Computed values

ordered BeTe₀.₂₅Se₀.₇₅ in Pmn2₁, No. 31 / HSE06 / calculated bandgap energy: 3.7 eV